SG4 gives the (10-10) surface of Y2Rh3Si in P63/mmc (14.2 Å film) a density of electronic states g(E) within roughly 0.2 eV on either side of the Fermi level of 0.594 states/eV per atom.
DFT-LDA gives the (10-10) surface of Y3NiGa3Si2 in P-62m (11.8 Å film) a density of electronic states g(E) within roughly 0.2 eV on either side of the Fermi level of 0.375 states/eV per atom.
r2SCAN meta-GGA predicts that the (100) surface plane of Ag5Se2S in Imm2, orthorhombic (6.6 Å thick film) has a density of electronic states g(E) within roughly 0.2 eV on either side of the Fermi level of 0.373 states/eV per atom.
r²SCAN+SOC predicts that LaYPt2 in Amm2, orthorhombic has a density of electronic states g(E) within roughly 0.2 eV on either side of the Fermi level of 0.644 states/eV per atom and a mean carrier speed at the Fermi energy of 4.598 10⁵ m/s.
GGA-PBEsol predicts that the (100) surface plane of Ba2CuN2 in I4/mmm, tetragonal (8.0 Å thick film) has a density of electronic states g(E) within roughly 0.2 eV on either side of the Fermi level of 0.749 states/eV per atom.
GGA-PBEsol gives the (110) surface plane of Y2Ni3 in Cmce, orthorhombic (6.6 Å thick film) a density of electronic states g(E) within roughly 0.2 eV on either side of the Fermi level of 0.775 states/eV per atom.
DFT-LDA gives a sheet of Co2Te2ClBr in Pmm2 (2 layers) a density of electronic states g(E) within roughly 0.2 eV on either side of the Fermi level of 0.594 states/eV per atom and a maximum site-projected spin moment of 0.000 Bohr magnetons.
HSE06 hybrid DFT gives the (11-20) surface plane of HfTa2NbN4 in P3m1, trigonal (6.0 Å thick film) a density of electronic states g(E) within roughly 0.2 eV on either side of the Fermi level of 0.367 states/eV per atom.
GGA-PBEsol predicts that the (001) surface plane of Nb5Se4 in I4/m, tetragonal (3.4 Å thick film) has a density of electronic states g(E) within roughly 0.2 eV on either side of the Fermi level of 0.749 states/eV per atom.
r2SCAN meta-GGA gives the (010) surface plane of InBi in Pmmn, orthorhombic (16.9 Å thick film) a density of electronic states g(E) within roughly 0.2 eV on either side of the Fermi level of 0.438 states/eV per atom.
GGA-PBEsol predicts that the (010) surface plane of MgPd6Ag5 in Cmmm, orthorhombic (6.0 Å thick film) (remark: doubtful) has a density of electronic states g(E) within roughly 0.2 eV on either side of the Fermi level of 0.611 states/eV per atom.
DFT-LDA predicts that the (100) surface plane of VMo in P4/nmm, tetragonal (12.2 Å thick film) (remark: doubtful: the cells may differ in a second way, such as a distortion that only some of them made, so their differences needn't come from the stated change) has a density of electronic states g(E) within roughly 0.2 eV on either side of the Fermi level of 0.955 states/eV per atom.
HSE06 hybrid DFT gives the (11-20) surface plane of VMoMnFeAl in R3m, rhombohedral (4.1 Å thick film) a density of electronic states g(E) within roughly 0.2 eV on either side of the Fermi level of 0.698 states/eV per atom.
optB88-vdW predicts that PtGe2 in Fm-3m has a density of electronic states g(E) within roughly 0.2 eV on either side of the Fermi level of 0.457 states/eV per atom and a mean carrier speed at the Fermi energy of 7.278 10⁵ m/s.
GGA-PBEsol predicts that the (11-20) surface of MnPtGe in P-6m2 (4.2 Å film) has a density of electronic states g(E) within roughly 0.2 eV on either side of the Fermi level of 0.666 states/eV per atom, a spin polarisation in the vicinity of the Fermi level of -35.57 % and a maximum site-projected spin moment of 3.814 Bohr magnetons.
GGA-PBEsol gives NbAu4Ag in P4/mmm, tetragonal a density of electronic states g(E) within roughly 0.2 eV on either side of the Fermi level of 0.479 states/eV per atom.